DFT results

1. monoclinic MgMnF4 (110) surface [C2/c, #15], 9.2 Å thin film: r2SCAN+rVV10 maximum site-projected spin moment 4.445 μB
2. BaYb2NiO5, (100) surface slab, thickness of about 7 Å, with substitution of the outermost Ni by Pt: r2SCAN (remark: 4f moments left out) maximum site-projected spin moment 1.525 μB
3. high-pressure delta-V2O5, C dopant on an O site (C_O) (site 1 of 3), C doping level: 10%: HSE06 (remark: doubtful) maximum site-projected spin moment 0.882 μB
4. trigonal Ba5Co5O14 [P-3m1, #164]: PBEsol maximum site-projected spin moment 2.578 μB
5. orthorhombic UPO4Cl (001) surface [Cmcm, #63], 7.0 Å thin film: PBEsol+SOC (remark: doubtful: differences from other cells or methods may come from unequal k-meshes, smearings or other settings) maximum site-projected spin moment 1.564 μB, maximum absolute local orbital moment 2.532 μB
6. rhombohedral Sr2FeAuO6 [R-3, #148]: optPBE-vdW (remark: not the ground state) maximum site-projected spin moment 3.276 μB
7. orthorhombic Cs5HBr4 [Fmmm, #69], Se dopant on a Br site (Se_Br) (site 2 of 2), 1/12 substitution: DD-r2SCANH maximum site-projected spin moment 0.860 μB
8. rhombohedral NaGdSe2 (11-20) surface [R-3m, #166], 4.1 Å thin film: HSEsol maximum site-projected spin moment 7.039 μB
9. cubic Sr2TiRuO6 [Fm-3m, #225]: LDA maximum site-projected spin moment 0.000 μB
10. monoclinic FeBi2F8 [C2/m, #12]: SOGGA11 maximum site-projected spin moment 3.669 μB
11. tetragonal Sr2MgRhO6 [I4/m, #87]: vdW-DF-C09 (remark: not the ground state; doubtful: the smearing may have much effect on the result) maximum site-projected spin moment 0.002 μB
12. monoclinic MgLa2IrO6 (010) surface [P2_1/c, #14], 11.2 Å thin film: r2SCAN maximum site-projected spin moment 0.526 μB
13. Gd2Te3 [Pnma]: HISS maximum site-projected spin moment 7.083 μB
14. tetragonal K4H3F [I4/mmm, #139], neutral K vacancy (V_K) (next to 2 F and 4 H), 32-atom simulation cell: r2SCAN maximum site-projected spin moment 0.089 μB
15. tetragonal CeAu4Zn2 [I4/mmm, #139]: PBEsol maximum site-projected spin moment 0.460 μB
16. triclinic LiMnPO5 [P-1, #2]: PBEsol+SOC maximum site-projected spin moment 2.454 μB, maximum absolute local orbital moment 0.027 μB